rev-vdW-DF2 run on α-cristobalite SiO2(101) with a single-silanol density of 4.9 nm⁻², band of the Si-O stretch of OH bonded to Si (mixed with the bend of OH bonded to Si; motion of the slab's own bonds; one mode per cell) at the reacting site after the step O-MoOCl3* + H2S → O-MoOCl2(SH)* + HCl (earlier: MoOCl4 binds at O-H and loses Cl as HCl), cell area 1.6 nm² (remark: such values missed their lab check in r2SCAN+rVV10; the product may have lower forms) finished: harmonic wavenumber = 920 cm-1